Calculated properties

r²SCAN+rVV10 predicts that bismuth incorporated on the silicon sublattice (Bi_Si) (site 2 of 2) in coesite (SiO₂) (C2/c, No. 15) (1 out of 8) (remark: doubtful: it includes the strain energy of another functional's geometry) has an energy of substitution of 7.77 eV.